Calculated properties

crystal & symmetry & system & functional & remark & result \\
\hline
ruthenium & P6$_{3}$/mmc & gold impurity atom on the (0001) facet, unreconstructed, B-type step (close-packed, triangular microfacet) on the vicinal (01$\bar{1}$9) surface, mean terrace width 10.5 Å, alternating A and B steps, one Au per 8.1 Å of step edge & PBEsol & not checked against measurements & step-edge binding energy E$_{b}$ (most favourable terrace site to most favourable step site, positive for attraction to the step) 0.18 eV; change in step formation energy per unit length when Au moves from a terrace site to a step site -23 meV/Å; dilute-limit Boltzmann estimate of log10(best step site occupancy/best terrace site occupancy) at 25 °C 3.1; dilute-limit Boltzmann estimate of log10(best step site occupancy/best terrace site occupancy) at 200 °C 2.0; dilute-limit Boltzmann estimate of log10(best step site occupancy/best terrace site occupancy) at 400 °C 1.4 \\
amorphous SiO$_{2}$ with 1.4 × 10¹⁴ free OH groups/cm² & - & etch step (*O)3Si(OH) + HCl(g) → (*O)2SiCl(OH) + *OH (HCl breaking the Si-O back bond), initial coordination shell of the reacting Si: 4 O at 1.62, 1.64, 1.64 and 1.66 Å, scissile bond 1.66 Å, supercell area 1.45 nm² & transition-state theory on r2SCAN+rVV10 & this method missed its lab check on barriers; one patch of a glass that a learned potential made; one site of one small amorphous model; other bonds change too; the surface is metastable, as it has a lower form & common logarithm of the rate in s⁻¹ per empty site for crossing the barrier from the gas at 1 Torr and 25 °C -11.2; common logarithm of the rate in s⁻¹ per empty site for crossing the barrier from the gas at 1 Torr and 250 °C -5.5; common logarithm of the rate in s⁻¹ per empty site for crossing the barrier from the gas at 1 Torr and 600 °C -2.5; log10 of the rate constant in s⁻¹ for reaction from the adsorbed state at 25 °C -8.8; log10 of the rate constant in s⁻¹ for reaction from the adsorbed state at 250 °C 0.1; log10 of the rate constant in s⁻¹ for reaction from the adsorbed state at 600 °C 4.9 \\
OH⁻-mediated Ge–Si bond scission in the SiGe model cluster GeF$_{3}$-SiH$_{3}$ in water & - & 3 added explicit waters, c(etchant) = 1 mol/L, along the associative path & PBE0-D3(BJ)/SMD//B3LYP-D4 & this method missed its lab check & Gibbs energy change ΔG for forming the prereaction complex from the separated reactants at 25 °C 34.3 kJ mol⁻¹; G$_{rel}$ of the intermediate (adduct, 25 °C, separated reactants as reference) -62.8 kJ mol⁻¹; Gibbs energy of the second transition state relative to the separated reactants (Ge-O forms, Ge-Si breaks and H transfer, 25 °C) 84.8 kJ/mol; ΔG(separated reactants → product complex) at 25 °C -77.5 kJ mol⁻¹ \\
Ru in place of one Mo atom 2.1 Å below the Mo(110) surface & - & - & RPBE on rescaled rev-vdW-DF2 geometries & the same calculation in rev-vdW-DF2 missed its lab check on pure metals & ΔE$_{sub}$ (Ru from Ru(s), Mo to Mo(s)) 0.63 eV; energy of the impurity at this site relative to the same kind of site 4.4 Å deep (negative means more stable here) 0.04 eV \\
amorphous oxide with a metal composition of In:Ga:Zn = 1:3:6 & - & O atom (bonded to 1 In, 1 Ga and 1 Zn at 1.83 to 2.18 Å), melt-quench model no. 3, without defects & r2SCAN with semicore states & such values missed their lab check; a learned potential made the glass & ¹⁷O quadrupolar coupling constant C_Q 5.24 MHz \\
gaseous FeBr2(CO)4 & - & name: dibromotetracarbonyliron & B2GP-PLYP-D3(BJ)//ωB97X-D3(BJ) & not checked against measurements & vertical ionisation energy (VIE) 8.90 eV; ionization energy (adiabatic) 8.74 eV; EA (adiabatic) 2.72 eV; anion vertical detachment energy 3.73 eV \\
reaction RhO(hfac)* → Rh(hfac)* + O* on Rh(111) & - & hfac: hexafluoroacetylacetonate & r2SCAN+rVV10//rev-vdW-DF2 & the same calculation in rev-vdW-DF2 missed its lab check; the slab's lower magnetic state isn't used & transition-state energy relative to the adsorbed reactant 0.55 eV \\
a 5-atom Fe cluster on W(110) & - & unreacted with the surface & r2SCAN+rVV10 & this method missed its lab check & energy of the heaped or upright form less the flat-lying form 1.31 eV \\
Sc5Pd4Si6 & Immm & r2SCAN structure, axes a < b < c & r2SCAN + Boltzmann transport with a constant relaxation time & this method missed its lab check on Hall coefficients for a constant mean free path; so anisotropic that a polycrystal's value can lie far from the mean & ordinary low-field Hall coefficient R$_{H}$ for B ∥ a at 295 K (negative for electrons) -10.1 ×10⁻¹⁰ m³/C; ordinary Hall effect (OHE) coefficient in a weak b-axis magnetic field at 295 K (negative for electrons) 13.5 ×10⁻¹⁰ m³/C; low-field ordinary Hall coeff. (295 K, B ∥ c, n-type negative) 17.4 ×10⁻¹⁰ m³/C; direction-averaged initial slope dρ_H/dB of the ordinary Hall resistivity at 295 K (negative if electron-like) 6.90 ×10⁻¹⁰ m³/C \\
baddeleyite-type hafnia & - & B$_\text{i}$, N↑ − N↓ equivalent to 1 μB at q = -2 and 0 μB at q = -3, higher-lying local minimum at q = -3 & DD-r2SCAN & one charge is never the lowest (negative U) & mass-weighted displacement ΔQ between charge states -2 and -3 2.91 amu^½ Å; maximum atomic displacement between charge states -2 and -3 0.15 Å \\
gaseous BH3 & - & name: borane & ωB97M-V//ωB97X-D3(BJ) & - & H 1s component of the MO emptied upon vertical ionization 54 %; B 2p component of the MO emptied upon vertical ionization 38 %; share of the vertical-ionization hole orbital not accounted for by the isolated atoms' occupied shells 8 %; root-mean-square orbital radius r$_{rms}$ of the electron removed by vertical ionization 1.3 Å \\
the transition state of the gas-phase reaction H2O + Si(NH2)4 → NH3 + Si(OH)(NH2)3 & - & singlet path; second reactant: a molecular model of an amino group; surface modeled: silicon nitride & ωB97X-D3(BJ) & - & imaginary-mode wavenumber (magnitude) 997 cm⁻¹; net Hirshfeld charge on the first reactant moiety -0.08 e \\
the gas-phase dissociation SeOF4 → SeF4 + O & - & - & r2SCAN-D4//ωB97X-D3(BJ) & not checked against measurements & bond strength (BDE, 0 K) 1.99 eV \\
HN(CH$_{3}$)$_{2}$ on Si-terminated HfSi(210) (b < c < a setting) & - & - & rev-vdW-DF2 & - & shortest N-Hf distance (adsorbate N, surface Hf) 2.38 Å; intra-adsorbate C–N bond length 1.48 Å \\
Pd$_{5}$TlAs & P4/mmm & r²SCAN geometry & PBEsol & - & resistivity–mean free path product for transport along a, constant-λ approximation 41.6 ×10⁻¹⁶ Ω m²; product of bulk resistivity and electron mean free path for current along c, with constant mean free path 25.9 ×10⁻¹⁶ Ω m²; ρ×λ figure of merit (constant mean free path, from the isotropic average of the conductivity tensor) 34.6 ×10⁻¹⁶ Ω m² \\
polar orthorhombic (space group No. 29) Hf$_{0.5}$Zr$_{0.5}$O$_{2}$ co-substituted with Al (12.5% of cation sites) and Ce (6.25% of cation sites) plus compensating O-site vacancies (3.12% of O sites) & - & zero external stress, one Hf$_{13}$Zr$_{13}$Al$_{4}$Ce$_{2}$O$_{62}$ SQS supercell, one domain, index 1 for the long axis and 3 for the polar axis, pointing along P relative to fluorite & LDA & not checked against measurements & thin-film piezoelectric coefficient d33,f along c, substrate-clamped -6.18 pm/V \\